{"formula": "MgZn5S2Se2Te2", "sg": "C2", "xc": "MACE-MPA-0 (machine-learned potential)", "bulk modulus [GPa]": 50}
{"formula": "ordered MoSe0.5Te1.5", "sg": "Pm", "case": "+3% uniaxial strain along [100]", "xc": "r2SCAN+D3(BJ)", "electronic DOS in a window of about ±0.2 eV centered on the Fermi energy [states/eV per atom]": 0.313, "strain energy Es [meV per atom]": 7.726, "applied uniaxial stress (σ > 0 for tension) [GPa]": 3.255}
{"formula": "CdPb3SeTe3", "sg": "Amm2", "xc": "LDA", "formation enthalpy [eV atom⁻¹]": -0.35}
{"formula": "SnAuZr4C2", "sg": "P-6m2", "xc": "LDA", "remark": "doubtful: it includes the strain energy of another functional's geometry", "formation enthalpy [eV atom⁻¹]": -0.80}
{"formula": "InAuPd2", "sg": "P4/mmm", "xc": "LDA", "formation enthalpy [eV atom⁻¹]": -0.46}
{"formula": "GaZnY2", "sg": "P4/mmm", "xc": "v2-sregTM", "electronic DOS in a window of about ±0.2 eV centered on the Fermi energy [states/eV per atom]": 0.643, "avg. Fermi velocity vF [10⁵ m/s]": 3.592}
{"formula": "Ti4ZrV3Ge4", "sg": "I-42m", "xc": "HSE12s+SOC", "calculated E_gap [eV]": 0.00}
{"formula": "ordered Si0.5Ge0.5", "sg": "P6_3/mmc", "xc": "WC", "remark": "doubtful: it includes the strain energy of another functional's geometry", "energy relative to zinc blende [meV per atom]": 274.1}